Computed values

tetragonal zirconia, interstitial silver atom by DFT-r2SCAN → r_min(Ag–O), charge state q = -1 2.29 Å